First-principles data

According to r²SCAN molecular dynamics, the recoil ejection of Si from the surface of reconstructed β-Si3N4(0001) without any termination (1.50 nm² slab at 0 K, Si launched along the outward normal from 0.66 Å below the top atom, 3 bonds to substrate N) (remark: not checked against measurements) has an outward kinetic energy left to the SiN once it has escaped (estimated after a recoil of 17.81 eV) of 1.39 eV and an outward kinetic energy left to the SiN once it has escaped (estimated after a recoil of 18.88 eV) of 2.05 eV.